Computed values

With r2SCAN+rVV10, we obtain for a surface F atom (bonded to 2 Hf; 0.9 Å below the surface's top heavy atom; one of 9 alike) of fluorinated (-111) surface of monoclinic HfO2 with 18.3 F atoms per nm² (remark: the surface is metastable, as it has a lower form) a smallest bonded F–Hf distance of 2.04 angstrom and a length of the longest fluorine–hafnium bond of 2.32 angstrom.